Calculated properties

intermetallic Co₆Mn₅Fe (C2/m, No. 12) by HSE06 hybrid DFT (remark: doubtful: it relaxed to a cell whose proportions differ from the given one's by over 8%) => calculated electronic band gap 0.00 eV
FeNiHf2O6 (R3) by PBEsol+DMFT => calculated electronic band gap 3.25 eV
InSiO₃ (P-31m, No. 162), -3% uniaxial strain along [1-100], other dimensions held by evGW0@r2SCAN => calculated electronic band gap 4.70 eV
CH₄N₂Se (P4/nmm, No. 129), at 2 GPa by HSE06+D3 => calculated electronic band gap 4.78 eV
SbGa₂NAs₂ (Imm2, No. 44) by r2SCAN+D3(BJ) => calculated electronic band gap 0.00 eV
intermetallic Ta₅Mn₄Ni (P4/mmm, No. 123), +3% biaxial strain in the (001) plane by r2SCAN meta-GGA => calculated electronic band gap 0.00 eV
K₂NaGeOF₅ (I4mm, No. 107) by QSGW => calculated electronic band gap 8.69 eV
BaGa₂B₂O₇ (Cmcm, No. 63), -4.5% biaxial strain in the (001) plane by RS-DDH => calculated electronic band gap 7.26 eV
intermetallic MoFeIr₂ (Pmmm, No. 47), on the lattice of CrFeIr2 by AM05 => calculated electronic band gap 0.00 eV
Pb₅S₂SeTe₂ (C2/m, No. 12) by HSE06 hybrid DFT => calculated electronic band gap 0.95 eV
intermetallic Rh₂CoAl₂ (I4/mmm, No. 139) by HSE06 hybrid DFT (remark: doubtful: the cell isn't fully relaxed) => calculated electronic band gap 0.00 eV
intermetallic Hf₅Pb (Cmmm, No. 65), on the lattice of Nb5Pb by DFT (PBEsol) => calculated electronic band gap 0.00 eV
strontium calcium sulfide SrCaS₄ (P4/nbm, No. 125) by GW (G₀W₀@r2SCAN) => calculated electronic band gap 2.98 eV
monoclinic NiWO₄, +1% biaxial strain in the (010) plane by HSE06 hybrid DFT => calculated electronic band gap 3.36 eV [experimental value: unstrained NiWO4 (wolframite, P2/c): band gap 2.97 eV]
barium calcium tin oxide BaCaSn₂O₆ (P4/mmm, No. 123) by GW (G₀W₀@HSE06) => calculated electronic band gap 3.62 eV
intermetallic Mn₃Ni₇ (C2/m, No. 12) by PBEsol+DMFT (remark: not the ground state) => calculated electronic band gap 0.00 eV